DFT results

DFT-PBEsol gives MgZnO2 (No. 156) (remark: doubtful) a harmonic mean of the directional hole effective masses of 0.742 m_e.
vdW-DF2 predicts that SnBrI (Pnma) (remark: doubtful) has a harmonic mean of the directional hole effective masses of 0.970 m_e.